Simulation summary

CuAl2-type FeGe2, biaxially strained by +2.4% in the (110) plane
functional: hybrid DFT (HSE06)
remark: doubtful
lowest optical phonon frequency at Γ (imaginary shown as negative): -431.9 cm^-1

GeBiTe3 (space group R-3)
functional: r²SCAN+D3(BJ)
lowest optical phonon frequency at Γ (imaginary shown as negative): 30.18 cm^-1